Relaxed structures from a DFT study of interstitial O near the interface of amorphous Al2O3 on amorphous InGaZn4O7

They can include metastable forms and reference structures, such as a clean host or a free molecule. Learned potentials proposed many of the starting structures, and made any amorphous part.

A periodic cell (Al52Ga11In11O156Zn44), relaxed in r2SCAN:
274
Lattice="11 0 0 0 11 0 0 0 25.5228" pbc="T T T"
Al 3.622 1.351 0.047
Zn 3.57 4.398 0.046
Zn 0.549 1.326 0.191
O 5.52 3.897 0.171
O 8.558 7.747 0.169
Al 10.68 4.576 0.351
Zn 2.245 6.967 0.375
Zn 10.512 7.9 0.437
Zn 5.085 8.632 0.38
Ga 6.645 0.497 0.52
O 7.006 9.728 0.579
In 7.556 5.811 0.664
O 3.206 8.842 0.789
Zn 8.612 2.303 1.426
O 2.983 5.599 1.438
O 6 7.195 1.431
O 3.95 1.863 1.707
O 10.416 1.547 1.82
O 6.87 1.365 2.125
O 7.746 3.978 2.059
O 10.842 4.465 2.14
O 0.864 7.596 2.086
In 7.74 8.446 2.116
In 5.689 3.187 2.272
Zn 4.452 6.513 2.384
Zn 1.344 5.691 2.574
O 8.675 6.587 2.556
Zn 2.351 8.89 2.618
Zn 10.709 10.884 2.78
O 9.536 9.35 2.942
Ga 3.04 0.941 3.049
O 1.662 10.667 3.031
Zn 0.316 2.763 3.159
O 4.839 4.858 3.312
Zn 10.465 7.664 3.513
In 8.916 4.805 3.637
O 3.781 7.907 3.613
O 6.949 9.61 3.625
O 2.143 2.416 3.793
O 4.392 10.977 3.825
Zn 6.3 0.636 3.862
O 5.484 2.51 4.383
O 1.936 5.454 4.439
Zn 5.262 8.965 4.393
Ga 8.636 10.018 4.588
O 10.167 3.345 4.692
In 3.405 3.824 4.669
O 10.274 0.159 4.774
Zn 5.723 5.718 4.812
O 0.894 8.353 4.841
O 9.927 6.293 5.018
Zn 2.581 7.296 5.055
Zn 1.004 10.294 5.184
O 7.546 4.997 5.284
O 7.67 0.445 5.354
O 6.339 7.374 5.477
Zn 4.287 0.488 5.713
In 0.349 4.809 5.718
O 8.887 8.636 5.782
Zn 9.41 1.572 5.9
Ga 8.098 6.853 5.894
O 4.629 4.651 6.093
O 2.432 0.186 6.167
In 6.426 3.232 6.193
O 5.125 9.756 6.175
O 1.794 3.521 6.582
In 10.713 7.927 6.587
O 3.231 7.746 6.811
Zn 6.664 10.805 6.924
O 5.379 1.452 7.037
Zn 1.491 1.594 6.97
O 8.182 2.467 7.149
Zn 5.291 8.118 7.129
O 0.547 6.136 7.4
O 0.728 9.483 7.452
Zn 2.758 9.59 7.455
O 10.686 1.47 7.571
O 8.751 6.891 7.707
Zn 4.673 5.118 7.984
O 6.224 4.028 8.235
Zn 2.303 6.783 8.179
Ga 1.914 3.772 8.436
O 5.633 6.778 8.418
Zn 9.688 2.865 8.525
O 6.798 9.704 8.488
Zn 4.222 1.175 8.573
Zn 0.024 10.838 8.627
O 2.523 2.076 8.845
Zn 6.984 2.333 8.791
Zn 7.271 5.613 8.89
Zn 10.216 5.716 8.919
O 3.848 10.283 8.925
O 3.031 5.089 8.991
In 8.361 8.507 9.11
O 8.77 4.468 9.349
O 0.363 3.98 9.376
O 9.519 10.128 9.705
O 2.329 7.731 9.804
O 5.668 1.41 9.94
O 8.568 2.029 10.064
Zn 5.721 10.292 10.11
O 10.409 7.133 10.233
Zn 5.529 7.455 10.22
O 1.159 10.929 10.229
O 7.516 7.108 10.4
In 2.848 9.581 10.692
Ga 8.574 0.367 10.831
In 2.116 1.649 10.955
Zn 3.201 4.947 11.04
Ga 1.062 7.252 11.021
Ga 8.435 3.647 11.107
O 4.809 5.916 11.148
Zn 0.361 4.377 11.342
O 4.785 8.856 11.271
Ga 5.393 2.504 11.392
O 6.633 3.885 11.407
Zn 10.784 9.948 11.395
O 7.173 10.414 11.413
O 3.65 3.115 11.458
Zn 8.96 6.968 11.729
O 3.446 0.276 11.835
O 9.582 4.934 11.845
O 1.656 5.754 12.02
O 1.205 8.785 12.025
O 0.715 2.656 12.135
O 9.809 0.408 12.182
O 5.014 6.045 12.606
O 9.436 8.656 12.649
O 8.472 2.605 12.901
Zn 6.697 5.184 12.898
Zn 4.808 7.959 13.026
O 5.619 1.633 13.119
Ga 10.202 1.965 13.13
Zn 7.798 9.62 13.054
Al 4.112 0.549 13.414
O 8.111 6.271 13.652
Zn 0.059 8.588 13.69
Zn 9.773 5.317 13.792
O 3.03 7.58 13.87
Al 2.072 6.095 14.034
Ga 7.135 2.321 14.136
Zn 1.584 2.722 14.131
Zn 4.349 3.283 14.094
O 6.435 8.396 14.13
O 2.744 4.436 14.236
O 0.283 6.685 14.247
O 3.2 1.688 14.293
O 4.272 10.003 14.34
O 0.227 1.261 14.425
O 10.577 3.741 14.398
O 6.26 3.991 14.414
O 7.241 10.737 14.614
O 1.269 9.647 14.832
Al 7.625 7.344 14.997
Al 2.889 8.947 14.952
Al 5.836 9.813 15.271
Al 0.399 0.013 15.562
O 7.855 1.909 15.812
O 9.094 7.833 15.875
Al 8.173 0.203 16.017
O 4.379 5.686 16.017
O 1.883 6.038 16.013
O 9.747 10.429 15.971
Al 10.786 3.78 16.122
Al 5.935 4.779 16.08
Al 0.24 6.727 16.076
O 4.59 3.247 16.177
Al 2.992 4.43 16.16
O 6.836 6.395 16.225
O 1.517 3.266 16.277
O 5.353 0.177 16.572
O 10.154 5.432 16.607
O 3.226 8.447 16.597
O 6.413 8.928 16.709
O 7.425 4.184 17.026
Al 9.776 8.979 16.993
O 0.932 0.539 17.074
Al 4.853 1.793 17.128
O 0.379 8.213 17.082
O 9.881 2.886 17.27
Al 3.523 6.491 17.404
Al 1.637 2.006 17.546
Al 7.986 2.559 17.552
Al 8.595 5.389 17.561
O 7.762 0.021 17.754
Al 6.44 7.468 17.794
Al 1.968 8.674 17.839
O 3.088 4.73 17.948
O 3.303 1.541 17.96
Al 6.104 10.258 17.997
O 6.185 2.346 18.218
O 5.045 6.559 18.433
O 7.806 6.619 18.575
O 2.45 7.212 18.634
O 9.51 9.443 18.688
O 2.241 10.049 18.863
O 1.116 2.939 18.95
O 8.804 1.917 19.118
Al 10.221 3.086 19.122
O 9.201 4.595 19.118
O 5.988 8.826 19.084
O 5.11 0.146 19.343
Al 8.96 0.152 19.26
Al 3.349 0.358 19.276
Al 2.524 4.188 19.501
Al 5.759 3.103 19.735
O 3.959 3.104 20.119
O 6.469 4.699 20.065
O 1.144 5.304 20.074
Al 5.201 5.936 20.078
Al 10.021 8.51 20.082
Al 8.193 5.635 20.164
O 0.747 8.416 20.168
O 10.692 0.264 20.281
Al 2.036 6.968 20.339
Al 1.199 10.151 20.439
O 9.352 7.001 20.484
O 3.581 5.581 20.644
Al 5.048 8.647 20.577
O 7.772 10.808 20.572
O 2.462 0.431 20.814
Al 6.122 0.348 20.882
O 10.539 3.041 20.962
O 3.32 8.341 20.991
O 5.927 2.074 21.165
O 5.862 7.16 21.194
Al 0.575 4.378 21.432
Al 10.753 1.44 21.686
O 9.539 9.196 21.663
O 5.307 9.987 21.672
Al 4.276 2.629 21.859
O 8.372 5.555 22.038
O 2.188 3.77 22.052
O 1.838 6.642 22.149
Al 9.035 7.3 22.206
Al 8.417 10.487 22.243
O 0.964 10.072 22.381
O 9.243 1.133 22.54
Al 3.29 5.337 22.515
Al 2.36 0.323 22.604
O 3.975 1.15 22.79
O 4.718 4.085 22.822
Al 2.979 8.072 22.761
O 6.844 0.322 23.006
O 1.075 1.62 22.953
O 10.789 4.822 22.974
O 7.635 7.95 23.006
Al 5.979 7.221 23.086
O 4.215 6.829 23.171
Al 8.959 4.582 23.347
O 10.44 7.497 23.295
O 7.555 3.381 23.402
Al 10.623 9.314 23.388
Al 5.075 10.564 23.398
O 3.267 9.846 23.502
Al 7.902 1.663 23.561
Al 0.823 6.357 23.669
Al 1.65 3.268 23.782
O 8.971 9.951 23.912
Al 6.043 4.22 24.004
O 2.283 5.094 24.099
O 5.756 8.865 24.101
O 6.541 5.883 24.211
O 1.94 7.868 24.236
Al 7.702 8.891 24.56
O 3.029 2.741 24.763
Al 2.123 9.571 25.02
O 5.05 0.41 25.096
O 0.398 3.16 25.112
O 9.072 4.728 25.131
O 0.299 9.542 25.104
O 8.015 1.476 25.286
O 0.342 6.143 25.436
O 2.177 0.324 25.505

A periodic cell (Al52Ga11In11O156Zn44), relaxed in r2SCAN:
274
Lattice="11 0 0 0 11 0 0 0 25.5228" pbc="T T T"
Al 3.622 1.347 0.058
Zn 3.567 4.391 0.054
Zn 0.555 1.319 0.223
O 5.517 3.879 0.171
O 8.567 7.748 0.171
Al 10.693 4.565 0.36
Zn 2.239 6.985 0.407
Zn 5.09 8.634 0.391
Ga 6.644 0.497 0.528
Zn 10.517 7.894 0.456
O 7.009 9.729 0.578
In 7.569 5.809 0.672
O 3.211 8.848 0.797
Zn 8.61 2.3 1.434
O 2.988 5.598 1.439
O 6.007 7.194 1.431
O 3.947 1.867 1.715
O 10.415 1.554 1.833
O 6.865 1.368 2.128
O 7.751 3.98 2.062
O 10.852 4.465 2.148
O 0.876 7.603 2.086
In 7.745 8.448 2.12
In 5.69 3.197 2.281
Zn 4.454 6.522 2.388
Zn 1.35 5.694 2.585
O 8.682 6.589 2.55
Zn 2.362 8.912 2.64
Zn 10.729 10.886 2.792
O 9.542 9.359 2.93
O 1.672 10.688 3.018
Ga 3.044 0.957 3.073
Zn 0.319 2.765 3.174
O 4.841 4.874 3.321
Zn 10.479 7.686 3.524
In 8.927 4.815 3.64
O 3.792 7.918 3.617
O 6.95 9.61 3.625
O 2.146 2.436 3.814
O 4.392 10.99 3.847
Zn 6.29 0.645 3.873
O 5.488 2.53 4.378
O 1.942 5.479 4.445
Zn 5.278 8.956 4.428
Ga 8.637 10.036 4.575
O 10.176 3.36 4.704
In 3.405 3.848 4.684
O 10.268 0.18 4.765
Zn 5.71 5.743 4.827
O 0.903 8.381 4.84
O 9.946 6.3 5.012
Zn 2.589 7.323 5.064
O 7.675 0.46 5.345
O 7.545 5.025 5.266
Zn 0.968 10.322 5.264
O 6.317 7.388 5.523
Zn 4.284 0.475 5.743
In 0.36 4.831 5.733
O 8.899 8.636 5.743
Zn 9.415 1.611 5.882
Ga 8.087 6.876 5.88
O 4.626 4.671 6.108
O 2.423 0.237 6.192
In 6.43 3.252 6.181
O 5.152 9.771 6.191
O 1.831 3.614 6.63
In 10.712 7.934 6.581
O 3.227 7.798 6.814
Zn 6.692 10.815 6.928
O 5.406 1.467 7.033
Zn 1.532 1.684 7.002
O 8.177 2.484 7.138
Zn 5.308 8.168 7.215
O 0.557 6.168 7.416
O 0.664 9.565 7.388
O 10.697 1.551 7.536
Zn 2.705 9.614 7.482
O 8.711 6.901 7.685
Zn 4.649 5.107 8.01
O 6.228 4.056 8.215
Zn 2.365 6.789 8.186
Zn 9.67 2.902 8.515
Ga 1.959 3.884 8.498
O 5.552 6.785 8.496
O 6.823 9.658 8.463
Zn 4.234 1.216 8.557
Zn 10.976 10.916 8.58
O 2.56 2.161 8.813
Zn 6.963 2.355 8.776
Zn 7.264 5.677 8.813
Zn 10.195 5.739 8.892
O 3.843 10.334 8.897
O 3.071 5.182 9.127
In 8.424 8.516 9.162
O 8.746 4.511 9.311
O 0.362 4.015 9.383
O 2.177 7.922 9.678
O 9.486 10.241 9.702
O 5.665 1.412 9.935
Zn 5.72 10.255 10.05
O 8.531 2.097 10.063
O 10.252 7.277 10.098
O 1.167 0.055 10.154
Zn 5.504 7.334 10.348
O 7.484 7.117 10.389
In 2.832 9.663 10.668
Ga 8.517 0.443 10.852
In 2.128 1.756 10.9
Ga 0.907 7.417 10.873
Ga 8.365 3.741 11.067
O 4.739 8.899 11.216
Zn 0.373 4.427 11.333
Zn 10.799 10.157 11.332
Ga 5.363 2.5 11.385
O 3.659 3.181 11.377
O 6.551 3.925 11.376
Zn 3.421 5.12 11.401
O 7.113 10.485 11.416
Zn 8.88 6.988 11.746
O 9.567 4.989 11.787
O 3.394 0.346 11.852
O 1.498 5.952 11.874
O 4.955 6.231 11.881
O 1.103 8.905 11.948
O 9.785 0.525 12.177
O 0.767 2.713 12.189
O 9.315 8.696 12.612
Zn 6.353 5.299 12.818
O 8.441 2.693 12.861
Zn 4.714 7.892 12.961
Zn 7.675 9.599 13.022
O 5.602 1.639 13.147
Ga 10.183 2.086 13.134
Al 4.128 0.46 13.41
O 3.191 5.145 13.499
O 7.947 6.226 13.596
Zn 10.948 8.747 13.608
Zn 9.608 5.282 13.739
O 2.899 7.732 13.735
Al 1.846 6.319 13.802
Zn 1.641 2.425 14.129
Ga 7.17 2.435 14.129
O 0.078 6.825 14.094
O 6.339 8.322 14.118
O 2.903 3.99 14.312
O 4.276 9.942 14.34
Zn 4.509 2.909 14.4
O 10.494 3.757 14.356
O 6.223 4.056 14.397
O 0.121 1.26 14.452
O 3.22 1.418 14.501
O 7.197 10.652 14.628
O 1.212 9.678 14.826
Al 2.837 8.984 14.933
Al 7.558 7.291 14.974
Al 5.807 9.737 15.286
Al 0.332 0.009 15.589
O 1.66 5.873 15.649
O 7.837 1.883 15.787
O 9.067 7.76 15.85
Al 0.075 6.738 15.911
Al 8.127 0.166 16.001
O 4.295 5.666 16.03
O 9.7 10.377 15.969
Al 10.79 3.782 16.068
Al 2.852 4.514 16.135
Al 5.896 4.759 16.111
O 1.507 3.215 16.239
O 6.765 6.374 16.229
O 4.725 3.221 16.326
O 5.349 0.117 16.607
O 10.117 5.409 16.568
O 3.165 8.367 16.55
O 6.431 8.877 16.722
O 7.421 4.161 17.034
O 0.346 8.143 17.032
Al 9.737 8.921 16.981
O 0.878 0.536 17.094
Al 4.903 1.727 17.224
O 9.884 2.901 17.24
Al 1.647 1.979 17.531
Al 8.008 2.534 17.543
Al 3.617 6.487 17.484
Al 8.624 5.324 17.579
Al 6.479 7.421 17.805
Al 1.922 8.617 17.81
O 7.761 10.986 17.751
O 2.963 4.787 17.905
O 3.303 1.499 17.968
Al 6.119 10.206 18.012
O 6.254 2.281 18.287
O 5.106 6.476 18.466
O 7.851 6.583 18.565
O 2.485 7.207 18.644
O 9.503 9.396 18.678
O 2.215 10.001 18.827
O 1.136 2.93 18.927
O 8.856 1.877 19.086
Al 10.251 3.056 19.102
O 9.227 4.557 19.133
O 5.984 8.772 19.091
Al 8.969 0.118 19.248
O 5.102 0.102 19.342
Al 3.336 0.288 19.258
Al 2.514 4.181 19.48
Al 5.795 3.091 19.761
O 3.983 3.137 20.08
O 6.511 4.681 20.1
O 1.156 5.287 20.087
Al 5.235 5.904 20.138
Al 10.019 8.479 20.081
Al 8.226 5.601 20.179
O 0.746 8.379 20.155
O 10.691 0.223 20.276
Al 2.05 6.953 20.352
Al 1.194 10.114 20.431
O 9.361 6.972 20.496
O 3.591 5.586 20.647
Al 5.054 8.629 20.597
O 7.767 10.798 20.561
O 2.461 0.387 20.795
Al 6.116 0.339 20.886
O 10.57 3.006 20.943
O 3.322 8.332 20.998
O 5.901 2.058 21.18
O 5.876 7.15 21.222
Al 0.595 4.342 21.436
Al 10.756 1.409 21.678
O 9.531 9.172 21.655
O 5.311 9.974 21.678
Al 4.232 2.639 21.847
O 2.227 3.731 22.044
O 8.392 5.533 22.053
O 1.848 6.63 22.157
Al 9.04 7.282 22.217
Al 8.418 10.473 22.235
O 0.964 10.046 22.372
O 9.242 1.121 22.527
Al 3.3 5.331 22.527
Al 2.359 0.303 22.593
O 3.962 1.143 22.77
O 4.73 4.086 22.811
Al 2.983 8.063 22.773
O 1.077 1.601 22.939
O 6.848 0.309 23.003
O 10.811 4.783 22.976
O 7.643 7.933 23.023
Al 5.985 7.213 23.114
O 4.221 6.822 23.181
O 10.451 7.478 23.293
O 7.563 3.364 23.407
Al 8.974 4.557 23.36
Al 10.629 9.296 23.394
Al 5.076 10.56 23.403
O 3.268 9.838 23.503
Al 7.909 1.645 23.565
Al 0.836 6.342 23.68
Al 1.654 3.248 23.786
O 8.979 9.942 23.904
Al 6.048 4.204 24.009
O 2.283 5.073 24.091
O 5.759 8.86 24.106
O 6.546 5.867 24.223
O 1.948 7.856 24.247
Al 7.71 8.89 24.567
O 3.041 2.733 24.759
Al 2.126 9.568 25.027
O 5.051 0.412 25.094
O 0.409 3.146 25.12
O 9.085 4.716 25.138
O 0.304 9.53 25.104
O 8.023 1.463 25.289
O 0.349 6.133 25.441
O 2.178 0.321 25.501

A periodic cell (Al52Ga11In11O156Zn44, charge +1, net moment 1 μB), relaxed in r2SCAN:
274
Lattice="11 0 0 0 11 0 0 0 25.5228" pbc="T T T"
O 2.188 0.325 -0.002
Al 3.631 1.356 0.041
Zn 3.581 4.397 0.047
Zn 0.556 1.329 0.175
O 5.529 3.901 0.17
O 8.565 7.753 0.176
Zn 2.272 6.951 0.347
Al 10.686 4.583 0.351
Zn 10.522 7.904 0.428
Zn 5.095 8.639 0.381
Ga 6.652 0.501 0.52
O 7.011 9.732 0.587
In 7.562 5.819 0.658
O 3.214 8.837 0.786
Zn 8.619 2.315 1.411
O 2.992 5.6 1.441
O 6.01 7.201 1.437
O 3.963 1.871 1.702
O 10.422 1.557 1.812
O 6.881 1.366 2.128
O 7.754 3.987 2.054
O 10.845 4.471 2.143
O 0.865 7.603 2.091
In 7.744 8.451 2.123
In 5.705 3.191 2.264
Zn 4.461 6.517 2.379
Zn 1.348 5.702 2.564
O 8.69 6.6 2.571
Zn 2.359 8.882 2.601
Zn 10.683 10.892 2.751
Ga 3.051 0.948 3.031
O 9.536 9.353 2.965
O 1.662 10.672 3.019
Zn 0.32 2.769 3.155
O 4.855 4.862 3.309
Zn 10.469 7.66 3.503
In 8.926 4.809 3.63
O 3.788 7.908 3.615
O 6.956 9.605 3.648
O 2.147 2.409 3.797
O 4.389 10.98 3.831
Zn 6.309 0.63 3.859
O 5.488 2.504 4.379
O 1.937 5.459 4.438
Zn 5.259 8.971 4.398
In 3.411 3.832 4.643
Ga 8.648 10.015 4.61
O 10.175 3.356 4.693
O 10.286 0.168 4.773
Zn 5.738 5.728 4.805
O 0.92 8.384 4.84
O 9.933 6.32 5.032
Zn 1.066 10.336 5.049
Zn 2.596 7.293 5.055
O 7.556 4.999 5.277
O 7.671 0.437 5.374
O 6.353 7.375 5.501
Zn 4.279 0.495 5.713
In 0.351 4.82 5.718
O 8.899 8.657 5.843
Zn 9.409 1.567 5.901
Ga 8.121 6.856 5.894
O 4.629 4.653 6.077
O 2.416 0.167 6.178
In 6.431 3.234 6.17
O 5.09 9.747 6.189
O 1.779 3.513 6.589
In 10.758 7.965 6.57
O 3.238 7.717 6.823
Zn 6.646 10.78 6.923
O 5.378 1.446 7.047
Zn 1.465 1.586 6.954
O 8.185 2.479 7.14
Zn 5.29 8.095 7.129
O 0.542 6.147 7.402
Zn 2.779 9.579 7.44
O 10.673 1.448 7.589
O 0.78 9.379 7.625
O 8.7 6.853 7.726
Zn 4.652 5.103 7.959
O 6.217 4.029 8.218
Zn 2.279 6.801 8.202
Ga 1.898 3.76 8.434
O 5.597 6.756 8.448
Zn 9.675 2.859 8.527
O 6.772 9.67 8.492
Zn 4.203 1.177 8.57
Zn 0.026 10.822 8.639
Zn 6.961 2.32 8.755
Zn 7.283 5.617 8.815
O 2.507 2.067 8.86
Zn 10.21 5.722 8.903
O 3.854 10.276 8.944
O 3.027 5.071 9.003
In 8.374 8.505 9.09
O 8.762 4.472 9.347
O 0.349 3.985 9.377
O 9.494 10.138 9.714
O 5.653 1.43 9.939
O 2.4 7.652 9.881
O 8.525 2.041 10.062
Zn 5.698 10.306 10.099
O 10.408 7.133 10.23
Zn 5.571 7.493 10.201
O 1.143 10.928 10.26
O 7.508 7.117 10.403
In 2.825 9.571 10.684
Ga 8.537 0.376 10.823
In 2.107 1.646 10.967
Zn 3.114 4.914 11.006
Ga 1.048 7.249 11.036
Ga 8.396 3.669 11.081
Zn 0.313 4.372 11.337
O 4.747 5.96 11.287
O 4.772 8.81 11.282
Ga 5.385 2.513 11.393
O 6.581 3.956 11.402
Zn 10.76 9.97 11.416
O 7.129 10.434 11.42
O 3.644 3.131 11.462
Zn 8.96 6.989 11.718
O 3.464 0.267 11.817
O 9.543 4.949 11.851
O 1.635 5.74 12.03
O 1.19 8.789 12.025
O 0.695 2.66 12.131
O 9.755 0.423 12.193
O 4.994 6.033 12.616
O 9.427 8.673 12.645
O 8.431 2.638 12.889
Zn 6.785 5.152 12.946
O 5.601 1.65 13.12
Ga 10.169 1.987 13.131
Zn 4.811 8.084 13.086
Zn 7.811 9.663 13.054
Al 4.105 0.541 13.404
O 8.11 6.302 13.665
Zn 0.043 8.599 13.694
Zn 9.781 5.334 13.793
O 3.056 7.562 13.859
Al 2.058 6.084 14.046
Ga 7.121 2.314 14.147
Zn 1.566 2.712 14.135
Zn 4.33 3.252 14.122
O 6.446 8.416 14.135
O 2.74 4.427 14.228
O 0.273 6.696 14.233
O 3.175 1.659 14.287
O 4.281 9.981 14.322
O 0.206 1.254 14.406
O 10.549 3.735 14.394
O 6.238 4.006 14.412
O 7.236 10.767 14.612
O 1.273 9.645 14.82
Al 7.63 7.368 15.023
Al 2.881 8.933 14.959
Al 5.843 9.837 15.293
Al 0.397 0.013 15.551
O 7.854 1.924 15.811
O 9.123 7.823 15.875
Al 8.182 0.218 16.02
O 4.362 5.686 16.012
O 1.858 6.034 15.988
O 9.744 10.424 15.959
Al 10.776 3.776 16.121
Al 5.926 4.791 16.095
Al 0.214 6.739 16.071
O 4.587 3.242 16.176
Al 2.974 4.436 16.16
O 6.809 6.412 16.217
O 1.508 3.261 16.267
O 5.349 0.175 16.575
O 10.15 5.428 16.6
O 3.23 8.443 16.596
O 6.464 8.943 16.707
O 7.425 4.196 17.023
Al 9.783 8.986 17.001
O 0.931 0.539 17.06
Al 4.851 1.796 17.141
O 0.387 8.221 17.08
O 9.873 2.886 17.273
Al 3.537 6.486 17.42
Al 1.634 2.003 17.546
Al 7.981 2.564 17.563
Al 8.61 5.38 17.577
O 7.768 0.05 17.755
Al 6.447 7.474 17.799
Al 1.973 8.676 17.848
O 3.077 4.733 17.942
O 3.301 1.542 17.96
Al 6.119 10.271 18.011
O 6.184 2.36 18.219
O 5.058 6.547 18.431
O 7.816 6.624 18.566
O 2.458 7.212 18.635
O 9.506 9.453 18.688
O 1.115 2.942 18.944
O 2.251 10.056 18.86
O 8.8 1.931 19.133
Al 10.225 3.089 19.131
O 9.209 4.6 19.126
O 5.972 8.827 19.072
O 5.121 0.16 19.346
Al 8.968 0.166 19.271
Al 3.357 0.363 19.282
Al 2.525 4.189 19.502
Al 5.764 3.11 19.743
O 3.962 3.111 20.116
O 6.478 4.706 20.068
O 1.148 5.306 20.074
Al 5.208 5.939 20.086
Al 10.023 8.519 20.083
Al 8.198 5.641 20.171
O 0.75 8.422 20.154
O 10.696 0.271 20.278
Al 2.039 6.971 20.341
Al 1.204 10.156 20.439
O 9.35 7.011 20.484
O 3.585 5.587 20.643
Al 5.046 8.654 20.578
O 7.772 10.808 20.571
O 2.465 0.439 20.814
Al 6.129 0.358 20.899
O 10.549 3.044 20.967
O 3.317 8.347 20.989
O 5.928 2.085 21.172
O 5.867 7.17 21.193
Al 0.583 4.384 21.436
Al 10.759 1.443 21.691
O 9.547 9.203 21.665
O 5.304 9.992 21.672
Al 4.272 2.639 21.862
O 8.38 5.562 22.041
O 2.197 3.773 22.055
O 1.84 6.646 22.149
Al 9.039 7.308 22.208
Al 8.42 10.489 22.244
O 0.968 10.076 22.377
O 9.246 1.136 22.537
Al 3.297 5.346 22.518
Al 2.365 0.328 22.604
O 3.978 1.156 22.792
O 4.723 4.096 22.822
Al 2.979 8.081 22.759
O 6.845 0.329 22.996
O 1.079 1.622 22.961
O 10.797 4.828 22.977
O 7.639 7.958 23.007
Al 5.982 7.231 23.087
O 4.218 6.841 23.17
Al 8.966 4.586 23.348
O 10.442 7.504 23.3
O 7.561 3.389 23.401
Al 10.627 9.322 23.388
Al 5.078 10.567 23.4
O 3.269 9.853 23.504
Al 7.904 1.67 23.555
Al 0.823 6.363 23.667
Al 1.655 3.276 23.784
O 8.974 9.958 23.915
Al 6.051 4.228 24.001
O 2.292 5.104 24.102
O 5.763 8.875 24.103
O 6.543 5.892 24.212
O 1.939 7.877 24.233
Al 7.709 8.896 24.564
O 3.034 2.746 24.764
Al 2.128 9.575 25.022
O 5.058 0.414 25.097
O 0.404 3.167 25.113
O 9.078 4.735 25.132
O 0.304 9.554 25.106
O 8.017 1.481 25.28
O 0.352 6.148 25.439
